Calculated properties

Compound	Symmetry	System	Functional	Result	lab value
Ag<sub>2</sub>Sr<sub>2</sub>SeTeF<sub>2</sub>	Cmm2	-	hybrid DFT (HSE06)	density 6.090 g/cm³; ⟨d<sub>NN</sub>⟩ 2.649 angstrom; length of lattice vector a 6.046 angstrom; lattice parameter b 18.06 angstrom; cell parameter along the c axis 9.520 angstrom	-
Lu4Sc2CoO12	P1	-	DFT (r2SCAN)	density 7.736 g/cm³; ⟨d<sub>NN</sub>⟩ 2.009 angstrom; length of lattice vector a 6.111 angstrom; lattice parameter b 6.151 angstrom; cell parameter along the c axis 6.172 angstrom; average of the 6 shortest interatomic distances from the Co site 1.880 angstrom	-
Al<sub>5</sub>IrHf<sub>2</sub>	C2/m	-	DFT (r2SCAN)	density 8.442 g/cm³; ⟨d<sub>NN</sub>⟩ 2.835 angstrom; length of lattice vector a 9.746 angstrom; lattice parameter b 5.926 angstrom; cell parameter along the c axis 5.670 angstrom; conventional-cell β 124.7 deg	-
VCsAs<sub>2</sub>Se<sub>7</sub>	C2	-	DFT-PBEsol	density 4.606 g/cm³; ⟨d<sub>NN</sub>⟩ 2.528 angstrom; length of lattice vector a 9.503 angstrom; lattice parameter b 9.656 angstrom; cell parameter along the c axis 7.142 angstrom; conventional-cell β 102.7 deg	-
ordered In<sub>0.5</sub>Ga<sub>0.5</sub>Bi	Pmm2	-	DFT-PBEsol	density 7.236 g/cm³; ⟨d<sub>NN</sub>⟩ 2.792 angstrom	-
Y2Hf3ScRh6	I4mm	-	DFT (r2SCAN)	density 10.53 g/cm³; ⟨d<sub>NN</sub>⟩ 2.793 angstrom; length of lattice vector a 4.580 angstrom; cell parameter along the c axis 20.68 angstrom; average of the 8 shortest interatomic distances from the Sc site 2.790 angstrom	-
SiS<sub>2</sub>	Fd-3m	-	DFT (r2SCAN)	density 1.358 g/cm³; ⟨d<sub>NN</sub>⟩ 2.092 angstrom; length of lattice vector a 9.661 angstrom; average of the 2 shortest interatomic distances from the S site 2.092 angstrom	SiS2 (orthorhombic, Ibam): density 2.02 g/cm³
GaAlNi<sub>4</sub>Ti<sub>2</sub>	P4/mmm	-	DFT (r2SCAN)	density 7.026 g/cm³; ⟨d<sub>NN</sub>⟩ 2.537 angstrom; average of the 14 shortest interatomic distances from the Al site 2.704 angstrom	-
NbRh2Fe	P4/mmm	-	DFT-PBEsol	density 10.34 g/cm³; ⟨d<sub>NN</sub>⟩ 2.646 angstrom; length of lattice vector a 3.217 angstrom; cell parameter along the c axis 5.504 angstrom; average of the 14 shortest interatomic distances from the Rh site 2.832 angstrom	-
SnZnCu<sub>2</sub>S<sub>4</sub>	Fmm2	-	DFT (r2SCAN)	density 4.605 g/cm³; ⟨d<sub>NN</sub>⟩ 2.320 angstrom	SnZnCu2S4 (tetragonal): density 4.55 g/cm³ (calculated from X-ray cell)
ScFeNiGe2	I-4m2	-	DFT-PBEsol	density 6.970 g/cm³; ⟨d<sub>NN</sub>⟩ 2.428 angstrom; length of lattice vector a 3.804 angstrom; cell parameter along the c axis 10.03 angstrom; average of the 4 shortest interatomic distances from the Fe site 2.297 angstrom	-
TiWO<sub>4</sub>	I4<sub>1</sub>md	-	DFT (r2SCAN)	density 7.479 g/cm³; ⟨d<sub>NN</sub>⟩ 1.966 angstrom; length of lattice vector a 6.725 angstrom; cell parameter along the c axis 5.806 angstrom; average of the 6 shortest interatomic distances from the Ti site 2.015 angstrom	-
Zn<sub>4</sub>Pd<sub>4</sub>MgLi<sub>3</sub>	Cm	-	DFT (r2SCAN)	density 7.221 g/cm³; ⟨d<sub>NN</sub>⟩ 2.644 angstrom; length of lattice vector a 5.673 angstrom; lattice parameter b 8.670 angstrom; cell parameter along the c axis 6.996 angstrom; conventional-cell β 101.8 deg	-
PtSr<sub>2</sub>Ge	R3m	-	DFT (r2SCAN)	density 5.381 g/cm³; ⟨d<sub>NN</sub>⟩ 2.879 angstrom; length of lattice vector a 4.396 angstrom; cell parameter along the c axis 24.50 angstrom; average of the 3 shortest interatomic distances from the Pt site 2.538 angstrom	-
CoY<sub>4</sub>Te<sub>3</sub>	Cmmm	-	DFT (r2SCAN)	density 5.873 g/cm³; ⟨d<sub>NN</sub>⟩ 2.807 angstrom; length of lattice vector a 8.934 angstrom; lattice parameter b 12.22 angstrom; cell parameter along the c axis 4.132 angstrom; average of the 6 shortest interatomic distances from the Co site 2.764 angstrom	-
CaF2	Fm-3m	+1.5% biaxial strain in the (110) plane	hybrid DFT (HSE06)	density 3.118 g/cm³; ⟨d<sub>NN</sub>⟩ 2.365 angstrom; shortest center-to-vertex distance in the Ca coordination polyhedron 2.365 angstrom; longest Ca bond length in the first coordination shell 2.399 angstrom; strain along the (110) plane normal -1.221 %	unstrained CaF2 (CaF2 type, Fm-3m): density 3.18 g/cm³
BaAgCuBi2	P4/nmm	-	DFT (r2SCAN)	density 8.844 g/cm³; ⟨d<sub>NN</sub>⟩ 2.953 angstrom; length of lattice vector a 4.906 angstrom; cell parameter along the c axis 11.34 angstrom; average distance from the Bi site to the atoms in its nearest-neighbour shell 2.853 angstrom	-
Fe<sub>2</sub>MnSi<sub>3</sub>	Cmmm	-	DFT (r2SCAN)	density 5.254 g/cm³; ⟨d<sub>NN</sub>⟩ 2.401 angstrom; length of lattice vector a 4.794 angstrom; lattice parameter b 8.408 angstrom; cell parameter along the c axis 3.934 angstrom; average of the 6 shortest interatomic distances from the Si site 2.411 angstrom	-
TeBr4	I41/amd	-	r²SCAN+D3(BJ)	density 4.328 g/cm³; ⟨d<sub>NN</sub>⟩ 2.627 angstrom; length of lattice vector a 15.75 angstrom; cell parameter along the c axis 11.06 angstrom; average distance from the Br site to the atoms in its nearest-neighbour shell 2.784 angstrom	TeBr4 (C2/c): density 4.3 g/cm³ (given as specific gravity)
RuTlCsBr<sub>6</sub>	P4/nmm	-	DFT (r2SCAN)	density 5.255 g/cm³; ⟨d<sub>NN</sub>⟩ 2.750 angstrom; length of lattice vector a 7.462 angstrom; cell parameter along the c axis 10.42 angstrom	-
C<sub>20</sub>H<sub>16</sub>Cl<sub>4</sub>Cu<sub>4</sub>As<sub>4</sub>	P-1	-	r²SCAN+D3(BJ)	density 2.602 g/cm³; ⟨d<sub>NN</sub>⟩ 1.361 angstrom; lattice parameter b 9.492 angstrom; cell parameter along the c axis 9.761 angstrom; average of the 2 shortest interatomic distances from the As site 1.852 angstrom	-
Sn<sub>3</sub>CoSc<sub>3</sub>Ge<sub>2</sub>	P-62m	-	DFT (r2SCAN)	density 6.525 g/cm³; ⟨d<sub>NN</sub>⟩ 2.747 angstrom; length of lattice vector a 7.210 angstrom; cell parameter along the c axis 3.929 angstrom; average of the 12 shortest interatomic distances from the Sn site 3.013 angstrom	-
Hg4Ag5	I4/mmm	-	DFT (r2SCAN)	density 12.65 g/cm³; ⟨d<sub>NN</sub>⟩ 2.929 angstrom; length of lattice vector a 9.073 angstrom; cell parameter along the c axis 4.280 angstrom; average of the 12 shortest interatomic distances from the Hg site 3.061 angstrom	-
PdTe	P6<sub>3</sub>mc	-	DFT (r2SCAN)	density 7.389 g/cm³; ⟨d<sub>NN</sub>⟩ 2.594 angstrom; length of lattice vector a 3.968 angstrom; cell parameter along the c axis 7.714 angstrom; minimum distance from Pd to any other atom 2.594 angstrom	PdTe (kotulskite, nickeline type, P63/mmc): density 9.18 g/cm³